Crystal & Space group & Case & Method & Remark & Result \\
\hline
AlN(0001) carrying 3 F per 4 outermost Al & - & recoil ejection of F from the surface, primary knock-on atom F in the topmost position, 1 F–Al bond to the slab, directed along the normal toward vacuum, 1.00 nm² cell, 0 K & r2SCAN meta-GGA & not checked against measurements & frozen-atom removal energy (to take neutral F far away with every atom frozen) 7.02 eV \\
gadolinium-doped HfO2 in the polar Pca2_1 phase, Gd on 6.25% of cation sites with compensating V_O on 1.56% of O sites & - & (001) layer under equibiaxial strain of -1%, one Hf30Gd2O63 special quasi-random cell, domain-wall-free switching with interchange of spacer and polar sublayers & r2SCAN meta-GGA & the same calculation in r2SCAN+rVV10 missed its lab check; real films switch at far lower fields & intrinsic coercive field from the path's steepest slope (forward) 14.9 MV/cm; intrinsic coercive field from the path's steepest slope (backward) 9.7 MV/cm \\
bilayer of GaSe-type Ga2SSe (S-Ga-Ga-Se from the bottom) on ZrS2 in AbC AbbA stacking & - & anion positions in capital letters, lowest plane first, strained to remove the lattice mismatch & rev-vdW-DF2 with spin-orbit coupling & not checked against measurements & valence band maximum relative to the vacuum above (at 0.14 of the way from Γ to K) -5.936 eV; share of the valence band maximum on layer 1 from the bottom 15 %; share of the valence band maximum on layer 2 from the bottom 85 %; conduction band minimum relative to the vacuum above (at M) -5.197 eV; share of the conduction band minimum on layer 1 from the bottom 98 %; share of the conduction band minimum on layer 2 from the bottom 2 % \\
wurtzite zinc oxide & #186 & complex formed by interstitial hydrogen and a missing zinc atom, M_tot = 2 μ_B at q = +1, M_tot = 1 μ_B at q = 0 & HSE06 hybrid DFT & such values missed their lab check & effective phonon energy (charge +1, along the +1/0 configuration coordinate) 22 meV; relaxation energy (charge 0, from the geometry of charge +1) 0.76 eV; Huang Rhys factor (charge 0, from the geometry of charge +1) 24; effective phonon energy (charge 0, along the +1/0 configuration coordinate) 26 meV \\
amorphous HfO2 with 6.7 OH groups/nm² & - & surface Hf atom (bonded to 6 O, and to Cl of the adsorbate; 1.4 Å below the adsorbate-free surface's top heavy atom) beside intact adsorbed SiMe2Cl2, surface concentration Γ = 0.84 nm⁻² & r2SCAN ΔSCF on r2SCAN+rVV10 geometries & its lab check passed, but had no case like this; one small patch, and a learned potential made the glass; at best metastable, as a reacted form is lower; a bond of the surface opens; less sure for a transition metal in a compound & core-level Hf 4f7/2 binding-energy shift (relative to the substrate's own line) 0.71 eV; initial-state part of the Hf 4f7/2 shift (relative to the substrate's own line) 0.47 eV; final-state (screening) part of the Hf 4f7/2 shift (relative to the substrate's own line) 0.24 eV \\
amorphous 5:1:3 indium-gallium-zinc oxide & - & O atom (bonded to 2 In and 1 Zn; 3.91 Å from the defect) at an O vacancy holding one H (charge -1; as H on metal; the missing O was bonded to 2 In and 2 Zn; nearest metals In at 1.7 Å, In at 2.0 Å, Zn at 2.3 Å, Zn at 2.9 Å and Ga at 3.6 Å) & LAK on r2SCAN geometries & such values missed their lab check; a learned potential made the glass; it may ionize in a larger cell; metals trap two of the electrons, and in HSE06 such forms are almost never as stable as charge +1 & quadrupole coupling C_Q of ¹⁷O 4.91 MHz \\
amorphous 1:4:1 indium-gallium-zinc oxide & - & Zn atom (bonded to 4 O; to 5 O without the defect; 3.74 Å from the defect) at an O vacancy (charge +2; the missing O was bonded to 2 Ga and 1 Zn; nearest metals Ga at 2.0 Å, Ga at 2.3 Å, Ga at 2.6 Å, Zn at 2.7 Å and In at 3.4 Å) & r2SCAN meta-GGA & such values missed their lab check; a learned potential made the glass; includes a lasting rearrangement of the glass & quadrupole coupling C_Q of ⁶⁷Zn 20.2 MHz; field-gradient asymmetry η 0.75 \\
zinc-blende BP & F-43m & Gd on B's site & DD-RSH-CAM & - & distance from the Gd atom to its nearest neighbour, P (charge +1) 2.46 Å; displacement of the Gd atom from the lattice site (charge +1) 0.84 Å; distance from the Gd atom to its nearest neighbour, P (charge 0) 2.50 Å; displacement of the Gd atom from the lattice site (charge 0) 0.83 Å \\